Computed values

SnF4(001), reaction Sn* + 4 F* + en(g) → Sn vacancy + SnF4(en)(g) (en = ethylenediamine) at a top Sn atom (originally bonded to 6 F), 1.65 nm² cell | RPBE//r²SCAN+rVV10 (remark: not checked against measurements) | energy change of the overall reaction per etched atom: -0.10 eV
an O vacancy near the interface of amorphous SiO2 on monolayer MoS2, 6.5 Å into the amorphous SiO2 from interface 2, at a site bonded to 2 Si | r²SCAN+rVV10 (remark: one site in one model; a nearby site is lower; a lower state of another sort isn't counted; includes a wider rearrangement of the stack; not converged with the cell's size; the same calculation in HSE06 missed its lab check) | effective correlation energy U_eff at charge state +1: -2.79 eV
inward diffusion of S at the Si-terminated ZrSi2(021) surface, axes c < a < b, 1.6 S atoms/nm², from its most stable site on the surface to that up to 2.58 Å deep | rev-vdW-DF2 + harmonic transition-state theory (remark: not checked against measurements) | log₁₀ rate constant (s⁻¹) at 200 °C: -37.7 | log₁₀ rate constant (s⁻¹) at 300 °C: -28.9 | log₁₀ rate constant (s⁻¹) at 400 °C: -22.7
amorphous InGaZnO4 surface with 6.9 OH groups per nm², band of the O-H stretch of OH bonded to Ga and Mo (one mode per cell) at the reacting site before the step O-MoO2Cl* + H2O → O-MoO2(OH)* + HCl (earlier: MoO2Cl2 binds at O-H and loses Cl as HCl), 1.2 nm² supercell | r²SCAN+rVV10 (remark: one small patch, and a learned potential made the glass) | average interatomic distance in the bonds that stretch: 0.962 Å | Cartesian force constant of the bonded pair projected onto the bond axis: 49.9 eV/Å²
amorphous SiO2 with a surface OH density of 4.1 nm⁻², C atom (in a molecule with no bond to the surface; bonded to 2 H, N and C) of intact adsorbed HNEtMe, θ = 0.69 nm⁻² | PBEsol ΔSCF on r²SCAN+rVV10 geometries (remark: its lab check passed, but had no case like this; one small patch, and a learned potential made the glass; the surface is metastable, as it has a lower form; at best metastable, as a reacted form is lower) | binding energy Eb of the carbon 1s level with respect to the vacuum level of the surface without adsorbates (calibrated to one measured line): 291.42 eV
amorphous mixed oxide of indium, gallium and zinc in the atomic proportions 2:1:3, Ga atom (neighbours O at 1.81, 1.82, 1.87 and 1.90 Å; nearest metal Zn at 2.80 Å), defect-free, melt-quenched sample 5 | r2SCAN (remark: not checked against measurements; a learned potential made the glass) | Ga 1s BE shift (initial state only) vs. mean Ga BE of the defect-free film: 0.20 eV
HfSiO4 [I41/amd], F on O's site next to P on Si's site, charge -1, spin 1/2, about C1 symmetry, nucleus: O with 1 Si at 1.66 Å and 2 Hf at 2.07 to 2.28 Å, 2.87 Å from the atom with the most spin | r²SCAN on HSE06 geometries (remark: this charge is never the stable one; in a test radical the isotropic part was over 25% off the all-electron value) | isotropic hyperfine parameter a for ¹⁷O: -13.6 MHz | anisotropic part b of the ¹⁷O hyperfine interaction (A∥ = a_iso + 2b): -1.83 MHz
TaN [P-62m], migration of the He interstitial, slowest diffusion direction, parallel to the (001) plane | r²SCAN+rVV10 + harmonic transition-state theory on rescaled r²SCAN geometries and vibrations (remark: not checked against measurements; most of the impurity would be trapped at vacancies, so a measured diffusivity would be lower) | base-10 logarithm of the diffusivity D (m²/s) at 100 °C: -43.9 | base-10 logarithm of the diffusivity D (m²/s) at 400 °C: -27.1 | base-10 logarithm of the diffusivity D (m²/s) at 800 °C: -19.4 | apparent activation energy of the diffusion coefficient at 400 °C: 2.77 eV | log₁₀[D₀/(m² s⁻¹)] at 400 °C: -6.3
C atom in an interstitial position near the boundary between nitrided SiO2 and 4H-SiC polar faces, 0.6 Å into the amorphous SiO2 from interface 2, the C face, (000-1), of 4H-SiC against nitrided SiO2, bonded to 1 N + 1 O + 1 Si at charge +2, bonded to 1 N + 1 O + 2 Si at charge -2, Fermi level at the VBM of 4H-SiC, against graphite | HSE06 (remark: one site in one model; its depth differs with its charge; not checked against measurements) | defect formation energy E_f for q = +1: 3.16 eV
interstitial H in amorphous In-Sc-O with an In/Sc atomic ratio of 5/1, site average | DD-PBE0 (remark: a learned potential made the glass; not checked against measurements) | (+1/-1) transition level below the conduction band minimum (only hydride configurations counted for charge -1): -0.71 eV
reaction Ir(EtCp)(chd)* → Ir(cyclo[CH2CHCHCHCHCH])(EtCp)* + H* on Ir(211) precovered with 1.6 (EtCp) per nm², 1.82 nm² cell, chd: 1,3-cyclohexadiene | RPBE//rev-vdW-DF2 | apparent activation energy relative to the gas-phase reactant: 1.89 eV
H3PO4-promoted aqueous hydrolysis of SiH3-H at the Si-H bond, adduct-free direct pathway, 1 M etchant, 3 added explicit waters | ωB97M-V/C-PCM//B3LYP-D4 (remark: this method missed its lab check) | free energy of activation ΔG_act (25 °C, max. rise from reactants or any prior minimum): 136.0 kJ mol⁻¹ | base-10 logarithm of the per-bond Eyring rate in s⁻¹ at 25 °C and an etchant concentration of 1 mol L⁻¹: -11.0
sapphire (Al2O3), C–C complex (C(O)–C(O)), lowest-energy configuration for each charge state | r2SCAN (remark: not checked against measurements) | relaxation volume for q = +2, EF at the VBM: 11.4 Å3 | relaxation volume (charge state +2, electron reservoir at the CBM): 27.3 Å3 | formation energy shift per percent of tensile biaxial (001) strain, q = +2, at EF = EV: -164 meV/% | dE_f/dε for uniaxial stress ∥ [100] (ε > 0 in tension, q = +2, EF = E_VBM, min. over orientations): -86 meV/% | max ∂E_form/∂ε for [100] uniaxial stress, tension positive, maximum taken over orientations, charge state q = +2, εF = VBM: -43 meV/%
wurtzite AlN [P63mc], Zn–vacancy complex (Zn(Al)–Va(Al)), charge -1, spin 3/2, about Cs symmetry, nucleus: N with 3 Al at 1.84 Å, 3.24 Å from the atom with the most spin | PBEsol on HSE06 geometries | ¹⁴N Fermi contact hyperfine constant: 7.37 MHz | dipolar hyperfine coupling T of ¹⁴N (A∥ = A_iso + 2T): 5.92 MHz | ¹⁴N nuclear quadrupole coupling constant: 2.39 MHz | integrated spin magnetization in the atom's Voronoi volume: 0.403 electrons
aqueous Al-O scission with HF as the etching species (AlCl2(H2O)-OAl(OH)2(H2O) cluster for Al2O3), 3 extra explicit H2O, [etchant] = 1 M, incoming ligand coordinates to the metal first | LC-ωPBE-D3(BJ)/SMD//B3LYP-D4 (remark: this method missed its lab check; the change with temperature is unreliable; the metal has fewer neighbors than in many solids, so may react far more easily than its film; the metal may hold too few waters; ωB97M-V's barriers on metals are below measured ones; forms with a further bridge, which can be much lower, were left out) | base-10 logarithm of the per-bond Eyring rate in s⁻¹ at 80 °C and an etchant concentration of 1 mol L⁻¹: 6.6
Ni2Si [Pnma], free-standing 1.05 nm diameter [010] nanowire, 30 atoms per repeat, as Ni20Si10, 300 K, current along the wire | r2SCAN (remark: not checked against measurements; magnetic here, unlike the bulk, perhaps spuriously; functionals differ widely on its moments; its moments gain little, and may vanish with more k-points) | ballistic conductance: 5.98 G₀ | conductance per unit cross-section in the ballistic limit: 0.536 ×10¹⁵ S/m² | (G_bal/A)/(G_bal/A)_bulk: 0.824 | conductivity relative to bulk at the same constant relaxation time: 0.636 | majority-spin fraction of the ballistic conductance: 43 %
bare Cu(111), surface Cu atom (bonded to H and 9 Cu; level with the adsorbate-free surface's top heavy atom; one of 3 alike) beside the adsorbed product of the step SiHMe3 → SiMe3* + H*, coverage 1.14 per nm² | r²SCAN on r²SCAN+rVV10 geometries (remark: the product may have lower forms) | Bader atomic charge q(Cu) in the electronic ground state: 0.08 e | atoms-in-molecules (AIM) charge on Cu with the core vacancy present and its charge counted: 0.57 e
monoclinic HfO2, Si–Si complex (Si(Hf)–Si(Hf)), charge -1, spin 1/2, about C1 symmetry, nucleus: Si with 4 O at 1.66 to 1.72 Å, part of the defect, 3.97 Å from the atom with the most spin | DD-PBE0 on HSE06 geometries (remark: this charge is never the stable one) | integrated spin magnetization in the atom's Voronoi volume: 0.002 electrons
amorphous In-Ga-Zn oxide (In:Ga:Zn = 3:2:1), In atom (bonded to 6 O; 2.50 Å from the defect) at interstitial H (charge +1; as a hydroxyl; nearest metals In at 2.5 Å, In at 2.5 Å, In at 2.6 Å, In at 3.1 Å and Ga at 3.3 Å) | LAK on r²SCAN geometries (remark: such values missed their lab check, which had only other elements; a learned potential made the glass) | ¹¹⁵In quadrupolar coupling constant C_Q: 273 MHz
decomposition of surface-bound SiHCl3 to surface-bound SiHCl2 and Cl on Si-terminated IrSi(011) (b < a < c) bearing an Ir precoverage of 19.1 per nm², 1.57 nm² surface supercell | r²SCAN+rVV10//rev-vdW-DF2 (remark: the same calculation in rev-vdW-DF2 missed its lab check on clean surfaces' barriers; the surface itself rearranges; the clean surface's value is doubtful; the saddle is mainly another motion than the bond's breaking; it binds differently on the clean surface) | transition-state destabilization relative to the clean surface, both energies referenced to the gas (positive = less stable): -0.28 eV
anatase cell of 16 TiO2 units with 1 Pb and 2 Ta occupying Ti positions, lowest-energy configuration found, zero stress, space group P1 | r²SCAN+rVV10 (remark: not checked against measurements) | average bond length at the Ti sites: 1.933 Å | shortest Ti bond length: 1.698 Å | effective number of neighbours coordinating titanium: 5.5 | Δr_max(Ti) from the ideal site: 0.32 Å | average bond length at the Ta sites: 1.974 Å | shortest Ta bond length: 1.889 Å
decomposition of Al(CH3)2Cl* to Al(CH3)Cl* + CH3* on CH2CHCH2-covered Al/Ir-terminated IrAl(110) at 2.9 CH2CHCH2/nm², 1.02 nm² surface supercell | harmonic transition-state theory on RPBE//rev-vdW-DF2 (remark: no saddle, and the path may rise further; may be too fast, as any rise to the separated fragments isn't counted) | log10(kf/s⁻¹) at 200 °C: 9.0 | log10(kf/s⁻¹) at 300 °C: 9.7 | log10(kf/s⁻¹) at 400 °C: 10.1 | log10 γ (reaction probability per gas-phase collision with the surface, no blocking by the layer, 300 °C): -8.8
reaction of the H2PO4⁻ anion with TaO(OH)2–OTaO(OH)2 (model compound for Ta2O5) that cleaves the Ta–O linkage in water, 3 extra explicit H2O, [etchant] = 1 M, incoming ligand coordinates to the metal first | r²SCAN-D4/SMD//B3LYP-D4 (remark: this method missed its lab check; the change with temperature is unreliable; the metal has fewer neighbors than in many solids, so may react far more easily than its film; the metal may hold too few waters; ωB97M-V's barriers on metals are below measured ones; forms with a further bridge, which can be much lower, were left out) | base-10 logarithm of the per-bond Eyring rate in s⁻¹ at 80 °C and an etchant concentration of 1 mol L⁻¹: 4.3 | base-10 logarithm of the per-bond Eyring rate in s⁻¹ at 160 °C and an etchant concentration of 1 mol L⁻¹: 5.8
CH2CHCCH adsorbed on Si/Ti-terminated C54-TiSi2(131) (axes a < b < c) | rev-vdW-DF2 (remark: this method missed its lab check) | chemisorption or physisorption energy (negative if bound): -3.55 eV | formation energy ΔEf with respect to gaseous CH4 and H2: 3.36 eV